{"formula": "Na2ZrTeO6", "sg": "R-3", "case": "V substituting for Zr, 1 in 4", "xc": "DD-RSH-CAM", "theoretical gap between filled and empty levels [eV]": 5.030, "net spin moment of the cell [μB]": 1, "largest spin moment on one atom [μB]": 0.996}
{"formula": "ordered In0.5Ga0.5Se0.5Te0.5", "sg": "#186", "case": "Zn on the In site (Zn_In), 1/8 substitution", "xc": "DD-PBE0", "theoretical gap between filled and empty levels [eV]": 0.000}
{"formula": "silver tetracyanoborate", "sg": "#215", "case": "Pt on the Ag site (Pt_Ag), 1/4 substitution", "xc": "DFT-HSE06", "theoretical gap between filled and empty levels [eV]": 2.687, "net spin moment of the cell [μB]": 1, "largest spin moment on one atom [μB]": 0.736}
{"formula": "ordered HgS0.5Te0.5", "sg": "#122", "case": "I on the S site (I_S), 1/8 substitution", "xc": "DFT-PBEsol", "theoretical gap between filled and empty levels [eV]": 0.000}
{"formula": "In5GaSb6", "sg": "P2", "case": "neutral In vacancy (site 3 of 3), 24-atom cell", "xc": "DFT-HSE06", "theoretical gap between filled and empty levels [eV]": 0.000}
{"formula": "Al4N3P", "sg": "#6", "case": "neutral N monovacancy (V_N) (site 2 of 3), 32-atom host supercell", "xc": "DFT-r2SCAN", "theoretical gap between filled and empty levels [eV]": 0.093}
{"formula": "Sn3Ge3Se5Te", "sg": "P3m1", "xc": "DFT-PBEsol", "theoretical gap between filled and empty levels [eV]": 0.198, "theoretical widest gap near the Fermi level [eV]": 0.235}
{"formula": "Ni5AsTe2", "case": "P on the As site (P_As) in a sheet, 1/4 substitution", "xc": "DFT-HSE06", "theoretical gap between filled and empty levels [eV]": 0.000}
{"formula": "ScInSe2", "sg": "#160", "case": "Br on the Se site (Br_Se) (site 2 of 2), 1/14 substitution", "xc": "N12", "theoretical gap between filled and empty levels [eV]": 0.000}
{"formula": "InAl2B2As5", "sg": "#160", "xc": "DFT (LDA)", "theoretical gap between filled and empty levels [eV]": 0.000}
{"formula": "SnBiSe", "sg": "P3m1", "case": "neutral B interstitial, 24-atom cell", "xc": "DFT (LDA)", "theoretical gap between filled and empty levels [eV]": 0.000}
{"formula": "MnHg15S16", "sg": "#217", "xc": "WC", "theoretical gap between filled and empty levels [eV]": 0.000}
{"formula": "PbSnSe2", "sg": "R-3m", "xc": "DFT-HSE06", "theoretical gap between filled and empty levels [eV]": 0.175}
{"formula": "BeCu2Cl4", "sg": "#121", "case": "neutral Cu self-interstitial (Cu_i), 35-atom host supercell", "xc": "GW (G0W0 from r²SCAN)", "theoretical gap between filled and empty levels [eV]": 1.600}
{"formula": "Hf2TiVO8", "sg": "#47", "case": "neutral O monovacancy (v_O) (next to 1 Hf and 2 Ti), 36-atom host supercell", "xc": "HSE12s", "theoretical gap between filled and empty levels [eV]": 0.730, "net spin moment of the cell [μB]": 5, "largest spin moment on one atom [μB]": 1.645}
{"formula": "ordered In0.5Al0.5As0.25Sb0.75", "sg": "#156", "xc": "DFT-r2SCAN", "theoretical gap between filled and empty levels [eV]": 0.093}
{"formula": "Ba2TeS4", "sg": "#11", "case": "P on the S site (P_S) (site 1 of 3), 1/16 substitution", "xc": "PBE0", "theoretical gap between filled and empty levels [eV]": 1.516, "net spin moment of the cell [μB]": 1, "largest spin moment on one atom [μB]": 0.359}
{"formula": "scheelite-type lutetium vanadate", "case": "Ti on the Lu site (Ti_Lu), 1/4 substitution", "xc": "DD-r²SCANH", "theoretical gap between filled and empty levels [eV]": 2.521, "net spin moment of the cell [μB]": 1, "largest spin moment on one atom [μB]": 0.793}
{"formula": "ordered CdS0.5Te0.5", "sg": "#160", "case": "neutral Cd antisite on the Te site (Cd_Te) (site 2 of 4), 48-atom host supercell", "xc": "DFT-HSE06", "remark": "doubtful: the moment doesn't fit the electron count, so bands are partly filled on this k-mesh", "theoretical gap between filled and empty levels [eV]": 0.000, "net spin moment of the cell [μB]": 1.5, "largest spin moment on one atom [μB]": 0.163}
{"formula": "Pb3SnS4", "sg": "#6", "case": "Bi on the Sn site (Bi_Sn), 1/4 substitution", "xc": "rVV10", "theoretical gap between filled and empty levels [eV]": 0.000}
{"formula": "CaScAsO", "sg": "#51", "case": "P on the O site (P_O), 1/8 substitution", "xc": "DFT-r2SCAN", "theoretical gap between filled and empty levels [eV]": 0.000}
{"formula": "O1-NiO2", "sg": "P-3m1", "case": "P substituting for O, 1 in 18", "xc": "rVV10+U", "theoretical gap between filled and empty levels [eV]": 0.000}
{"formula": "Hg3SSe2", "sg": "Cmc21", "xc": "DFT-HSE06", "theoretical gap between filled and empty levels [eV]": 0.145}
{"formula": "ZnO", "sg": "R3m", "case": "neutral Zn vacancy (site 1 of 4), 32-atom cell", "xc": "DSH", "theoretical gap between filled and empty levels [eV]": 1.655, "net spin moment of the cell [μB]": 2, "largest spin moment on one atom [μB]": 0.646}
{"formula": "EuMg2H6", "sg": "#123", "case": "neutral H monovacancy (V_H) (14-fold site), 36-atom host supercell", "xc": "r²SCAN+SOC", "theoretical gap between filled and empty levels [eV]": 0.000}
{"formula": "BaSrGeO4", "sg": "#11", "case": "La on the Ba site (La_Ba), 25% La-doped", "xc": "DFT-HSE06", "theoretical gap between filled and empty levels [eV]": 0.000}
{"formula": "sulphotsumoite (Bi3Te2S)", "case": "W on the Bi site (W_Bi) (next to 3 S), 16.7% W-doped", "xc": "DFT-HSE06", "theoretical gap between filled and empty levels [eV]": 0.130, "net spin moment of the cell [μB]": 2.985, "largest spin moment on one atom [μB]": 2.349}
{"formula": "BaCuN", "sg": "#131", "case": "neutral Cu monovacancy (V_Cu), 24-atom host supercell", "xc": "r²SCAN+D3(BJ)-ATM+SOC", "theoretical gap between filled and empty levels [eV]": 0.000}
{"formula": "BaSrHgSn", "sg": "#216", "case": "neutral Hg monovacancy (V_Hg), 32-atom host supercell", "xc": "DFT-PBEsol", "theoretical gap between filled and empty levels [eV]": 0.199}
{"formula": "orthorhombic copper metagermanate", "case": "Ru on the Ge site (Ru_Ge), 25% Ru-doped", "xc": "DFT (LDA)", "remark": "not the ground state; doubtful: it relaxed to a cell whose proportions differ from the given one's by over 8%", "theoretical gap between filled and empty levels [eV]": 0.000}
{"formula": "chalcopyrite CuGaSe2", "sg": "I-42d", "case": "B substituting for Cu, 1 in 8", "xc": "DFT-r2SCAN", "theoretical gap between filled and empty levels [eV]": 0.000}
{"formula": "Ge", "sg": "P-3m1", "case": "Be substituting for Ge, 1 in 36", "xc": "AM05", "theoretical gap between filled and empty levels [eV]": 0.000}